Calculated properties

compound & space group & system & functional & computed electronic band gap [eV] \\
\hline
MnFePdNi5 & P4/mmm & - & DFT (PBEsol) & 0.00 \\
ordered CuS$_{0.5}$Se$_{0.5}$ & P3m1 & (0001) in-plane biaxial strain of +1% & DFT-LDA & 0.00 \\